DFT results

the gas-phase dissociative electron attachment e⁻ + TiCl2(OMe)2 → TiCl(OMe)2 + Cl⁻ was studied in B2GP-PLYP-D3(BJ)//ωB97X-D3(BJ) (remark: not checked against measurements), where its thermodynamic threshold energy at 0 K equals 0.75 eV.
a slab model of the monoclinic Hf₀.₅Zr₀.₅O₂ (111) surface (P21/c, free-standing, 8 cation layers) (alternating Hf and Zr planes, in-plane lattice parameters relaxed, as-cut areas used, clean surfaces) was studied in r2SCAN+rVV10 (remark: not checked against measurements), where its distance between cation planes 7 and 8, counting from the side with the higher vacuum potential equals 2.838 Å.
lone vanadium atom on a free-standing one-layer 1H-MoSe₂ membrane with one vacant Se column (two Se atoms missing) (initial adsorption site, periodic layer of 79 atoms per supercell) was studied in HSE06+rVV10 on r2SCAN+rVV10 geometries, where its E_HOMO − E_vac (atom side) equals -5.51 eV and its E_LUMO vs. vacuum level on the side with the atom equals -3.98 eV.
The reaction Al* + 3 F* + 2 C2H6(g) → Al vacancy + AlF(C2H5)2(g) + 2 HF(g) at a top Al atom (originally bonded to 3 O and 3 F) on fluorinated α-Al₂O₃ (0001) surface with an F coverage of 15.3 nm⁻² (in-plane supercell area: 1.37 nm2) was studied in ωB97M-V//r2SCAN+rVV10 (remark: r2SCAN+rVV10 missed its lab check on which materials etch), where its overall reaction energy per atom removed equals 8.55 eV.
the balanced reaction MoCl₄(g) + 2 CH₃OH(g) ⟶ Mo(s) + 4 HCl(g) + 2 HCHO(g) was studied in optB88-vdW//rev-vdW-DF2 (remark: this method missed its lab check, putting depositions too far uphill), where its reaction energy (electronic) equals 3.02 eV, its reaction free energy at 200 °C with each gas at 1 bar equals 0.74 eV, its reaction free energy at 300 °C with each gas at 1 bar equals 0.37 eV and its reaction free energy at 400 °C with each gas at 1 bar equals 0.00 eV.
the dissociation step *SiCl(CH₃)₂ → *SiClCH₃ + *CH₃ on the (0001) facet of Ru was studied in rev-vdW-DF2 (remark: this method missed its lab check), where its reaction barrier measured from the adsorbed reactant equals 0.26 eV.
Within rev-vdW-DF2, C2 adspecies on the Si termination of NbSi₂(101̄2) is found to have a net charge of the adsorbed species by Bader analysis of -2.15 e, a work function change upon adsorption at one adsorbate per 1.53 nm² of -0.06 eV and a largest harmonic frequency of the adsorbed species of 1463 cm^-1.
Within a collision-limit estimate on CCSD(T)//PBE0-D3(BJ), the gas-phase reaction PH2(SMe) → PH2 + SMe (remark: not checked against measurements) is found to have a log10 k∞ (s⁻¹), upper bound, 200 °C of -10.7, a log10 k∞ (s⁻¹), upper bound, 300 °C of -5.7 and a log10 k∞ (s⁻¹), upper bound, 400 °C of -2.2.
B_1 on monolayer MoS₂ was studied in HSE06+D3(BJ)//r2SCAN+rVV10 (remark: not checked against measurements; the adatom is metastable, as it's lower once it enters or rearranges the surface), where its ΔE_ads from the free atom (negative = exothermic) equals -2.867 eV.
Within r2SCAN+rVV10, NaCl-type MgO with 1 Be substituted for Mg per 16 formula units (Cm phase under +1% (111) epitaxial strain) (remark: not checked against measurements) is found to have a ⟨Mg–X⟩ bond length of 2.098 Å, a shortest Mg bond length of 2.026 Å, an ECoN(Mg) of 5.9, a largest Mg displacement magnitude u_max from ideal positions of 0.09 Å, a ⟨Be–X⟩ bond length of 1.659 Å and a shortest Be bond length of 1.655 Å.
antipolar orthorhombic (Pbca) Hf0.5Zr0.5O2 with Gd on 6.25% of the cation sites, Sc on 6.25% of the cation sites and compensating vacancies on 3.12% of the O sites (stress-free, one quasi-random Hf14Zr14Gd2Sc2O62 cell) was studied in r2SCAN+rVV10, where its ECN of Gd equals 6.9, its mean interatomic distance from Gd to its bonded neighbors equals 2.320 Å, its ECN of Hf equals 6.6, its mean interatomic distance from Hf to its bonded neighbors equals 2.126 Å, its ECN of Zr equals 6.7 and its mean interatomic distance from Zr to its bonded neighbors equals 2.143 Å.
the gas-phase ion-pair formation e⁻ + ZrCl2(NMe2) → ZrCl(NMe2)⁺ + Cl⁻ + e⁻ was studied in CCSD(T)//ωB97X-D3(BJ) (remark: not checked against measurements), where its thermodynamic threshold energy at 0 K equals 8.12 eV.